First-principles data

Calculations on the reaction GeH4 → GeH3* + H* on a-HfO2 slab with 6.7 surface OH per nm² (at a gas pressure of 10 Pa, in a 1.19 nm² simulation cell) with transition-state theory on r2SCAN+rVV10 (remark: this method missed its lab check on sticking probabilities; one patch of a glass that a learned potential made; with estimated vibrations) yield a log10 of the pre-exponential factor for the reaction from the adsorbed state in s⁻¹ at 250 °C of 10.3 and a log10 of the forward rate constant from the adsorbed state (s⁻¹) at 250 °C of -2.5. Calculations on a C atom (bonded to H, 2 C and Ru; one of 5 alike) of intact adsorbed RuCpEt(CO)2 on pristine Mo(110) (surface coverage 0.89 nm⁻²) with r2SCAN on r2SCAN+rVV10 geometries yield a ground-state Bader charge of C of -0.15 e, a Bader charge on core-ionised C, counting the hole's positive charge of -1.22 e, a Bader electrons gained by the adsorbate upon core-hole creation (overestimates the charge transfer) of 0.75 and a range of initial-state C 1s core-level shifts among like atoms (max − min) of 0.15 eV. Calculations on a single F-for-O substitution in an amorphous InGaZnO4 model obtained by cooling at 3 K ps⁻¹ (n-type limit (EF at the CBM), chemical potentials set by ½F2 and ½O2, original first shell of the O site: Zn at 1.97 Å, In at 2.10, 2.27 and 2.45 Å) with HSE06 (relaxed in HSE06) (remark: a learned potential made the glass; not checked against measurements; one site in one model) yield an E_f (q = +1) of -1.25 eV. With transition-state theory on HSE06-D3(BJ)//r2SCAN+rVV10, we obtain for the etch step (*CH2)2(*O)SiF + H(g) → (*CH2)(*O)SiHF + *CH2• (H• breaking the Si-C back bond, from the Si side; CH2 in place of two of the site's O neighbours) on hydroxylated α-cristobalite SiO2(101) with 4.9 single silanols per nm² (simulation cell with a 1.63 nm² cross-section parallel to the surface) (remark: this method missed its lab check on barriers; semilocal DFT tends to lower or remove radicals' barriers) a log10 r (r in s⁻¹ per free site) from the gas phase at 1 Torr, 25 °C of -9.7, a log10 r (r in s⁻¹ per free site) from the gas phase at 1 Torr, 250 °C of -3.6 and a log10 r (r in s⁻¹ per free site) from the gas phase at 1 Torr, 600 °C of -0.4. With rev-vdW-DF2, we obtain for the reaction CH2C(C)CH2* + O* → CH2C(C)CH* + OH* on the Ru(10-15) surface (remark: not checked against measurements) a reaction energy at infinite separation of the adsorbed species of 0.97 eV. Calculations on a nickel-on-aluminum substitution (Ni_Al) in wurtzite AlN (P6_3mc, hexagonal) (N↑ − N↓ equivalent to 2 μB at q = -1 and 1 μB at q = -2) with r2SCAN (remark: such energies were too low in their lab check) yield a vertical photoluminescence energy for electron capture at charge -1 of 0.14 eV, a vertical optical transition energy for electron ionization at q = -2 of 1.61 eV, a vertical emission energy for radiative capture of a hole by the defect in charge state -2 of 3.30 eV and a vertical optical ionization energy, hole to the valence band, initial charge state -1 of 4.77 eV. With rev-vdW-DF2, we obtain for the band of the bend of H bonded to Ge and Si (mixed with the bend of GeH bonded to two Si; the lower in wavenumber of 2 such; one mode per cell) at the reacting site after the step Cl* + H* → HCl(g) (with both atoms from the first of two neighbouring top atoms that aren't dimerised (SiH-Cl and GeH-H); each site atom also has an outer H) on otherwise H-covered Si(001)-2×1 (2.4 nm² cell) (remark: the product may have lower forms) a harmonic frequency ω of 572 cm^-1. With HSE06-D3//r2SCAN+rVV10, we obtain for Si(nPr)Cl3 adsorbed on β-Si3N4(0001) with 6.0 F and 6.0 NH per nm² (non-dissociative adsorption, θ = 0.67 nm⁻²) (remark: not checked against measurements) an adsorbate binding energy Eb (more negative = stronger binding) of -0.61 eV. With RPBE//r2SCAN+rVV10, we obtain for 4H-SiC(0001), with one H on each top Si atom, after replacing 6.1 H per nm² by F (simulation cell with a 0.98 nm² cross-section parallel to the surface) (remark: on the hexagonally stacked one of this polytype's two terraces; r2SCAN+rVV10 missed its lab check on level shifts) a shift of the vacuum level from the unmodified surface, relative to the potential deep in the slab of 1.08 eV.